Calculations on one impact of a neutral 50 eV Ar atom on β-Si₃N₄(0001) carrying 6.0 nm⁻² NH₂ and 6.0 nm⁻² NH, NH₂-to-Cl exchanged at 6.0 nm⁻² (normal incidence, aim point 0.1 Å from the highest-lying Si, line–atom distances 1.00 Å (Cl, 1.7 Å above top) and 0.10 Å (Si, 0.1 Å below top), 0 K slab, depth = distance below the highest host atom, negative when above) with r²SCAN molecular dynamics (remark: one trajectory, not a mean) yield a kinetic energy of the slab (at 0.8 fs) of 0.00 eV, a kinetic energy of the slab (at 5 fs) of 0.00 eV, a kinetic energy of the slab (at 9.2 fs) of 0.01 eV, a kinetic energy of the slab (at 13.4 fs) of 0.28 eV, a kinetic energy of the slab (at 18.8 fs) of 5.75 eV and a kinetic energy of the slab (at 25.3 fs) of 18.88 eV.
With harmonic transition-state theory on RPBE//rev-vdW-DF2, we obtain for Si₂H₆* decomposition to 2 SiH₃* on the acetylacetonate-covered Ir(111) surface (3.1 ligands/nm²) (1.61 nm² cell, acac: acetylacetonate) (remark: a bond is so stretched that an adsorbate may be little more than its pieces; the layer rearranges into a higher form than its reference, and a lower one may exist; the layer has a lower arrangement that the search missed; the search may have missed a lower arrangement of the layer; the path may rise further; only an estimate, as no saddle converged) a log10 of the backward rate constant in s⁻¹ (300 °C, per site at unit coverages) of -10.4.
Calculations on a freestanding (101) thin film (t = 1.13 nm) of ditungsten nitride [I4₁/amd] (18 atomic planes, top and bottom surfaces W-terminated, each truncated 0.94 Å outside the adjacent N/W plane) with r2SCAN (remark: magnetic here, unlike the bulk, perhaps spuriously; functionals differ widely on its moments) yield a largest atomic magnetic moment of 0.39 μB, a lowest atomic magnetic moment (negative if opposed to the largest) of -0.06 μB and a net sum of the atomic magnetic moments (per 18-atom cell) of 0.76 μB.
Calculations on an Ru atom inserted into amorphous TiSi₂O₆ (total charge +1, EF halfway between the band edges, sample mean over cells with the metal at each cell's lowest-energy site) with r2SCAN (remark: not checked against measurements; a learned potential made the glass; charge or spin leaves the guest in some cells) yield a solution energy (against bulk Ru) of 2.48 eV and a solution energy (against a free Ru atom) of -3.79 eV.
Calculations on the band of the C-H stretch of CH3 bonded to C (mixed with the antisymmetric C-H stretch of CH2 bonded to C and Zn; one mode per cell) at the reacting site after the step Hf-O-H* + ZnEt2 → Hf-O-ZnEt* + C2H6 (earlier: HfCl4 binds at O-H and loses Cl as HCl, then H2O replaces the grafted group's Cl with OH, releasing HCl (three times)) on α-cristobalite SiO₂(101) with a single-silanol density of 4.9 nm⁻² (cell area 1.6 nm²) with rev-vdW-DF2 (remark: the product may have lower forms) yield a mean length of the stretching bonds of 1.103 Å.
Calculations on the dissociation of adsorbed CH₂C(C)CC into adsorbed CHC(C)CC and H on the Al/Ru-terminated RuAl(110) surface with optB88-vdW//rev-vdW-DF2 (remark: not checked against measurements) yield a reaction energy (each species adsorbed separately) of 0.75 eV.
With ωB97X-D3(BJ), we obtain for the bimolecular oxidative-addition reaction between IrCl₃(g) and SiH₂Cl₂(g) producing IrH(SiHCl₂)Cl₃(g) a transition-state entropy at 298 K and 1 bar (relative to the separated reactants, triplet path, step 2 of 2) of -175.3 J/(mol K) and a zero-point contribution to the transition-state enthalpy (relative to the separated reactants, triplet path, step 2 of 2) of -0.4 kJ/mol.
With rev-vdW-DF2, we obtain for the transition state for diffusion of F into the Ru/Si-terminated CsCl-type RuSi(110) surface (1.4 F atoms/nm², between its most stable site up to 2.15 Å deep and that 2.15 to 4.3 Å deep) (remark: rough, as the saddle is mainly a motion of other atoms) a vibrational frequency of F in the fixed host (lower of two modes across the path) of 280 cm⁻¹ and a vibrational frequency of F in the fixed host (higher of two modes across the path) of 626 cm⁻¹.